Simulation summary

Al3GaO4 (No. 5), (001)-plane biaxial strain: -2%; r2SCAN; calculated electronic band gap: 2.4 eV
Mg2SiGeO6 (No. 12); PBEsol; calculated electronic band gap: 3.6 eV
LiAgAlInS4 (I-4); DD-r2SCANH; calculated electronic band gap: 3.7 eV
Nb2Fe3Ni (No. 166), magnetic configuration: parallel; r2SCAN; calculated electronic band gap: 0.0 eV
magnesium metasilicate ilmenite, uniaxial strain ∥ [1-100]: -3%; HSE06; calculated electronic band gap: 8.3 eV [lab value: unstrained MgSiO3 (enstatite, Pbca): band gap = 8.8 eV (300 K, normal-incidence specular reflectance)]
RbTlIn2ICl3 (Pm); PBEsol; calculated electronic band gap: 2.0 eV
Co3CuNi4 (Cm); HSE06; calculated electronic band gap: 0.0 eV
Fe7Co5PtNi (No. 99); OFR2; calculated electronic band gap: 0.0 eV
Al4Se4TeS (No. 25), (100)-plane biaxial strain: +1.5%; HSE06; calculated electronic band gap: 3.2 eV
Pb2ScBiO6 (R-3); HSE06; calculated electronic band gap: 2.8 eV
ScFeGe (No. 139), FM; LDA; calculated electronic band gap: 0.0 eV
CaGdPTe (No. 160); HSE06; calculated electronic band gap: 0.9 eV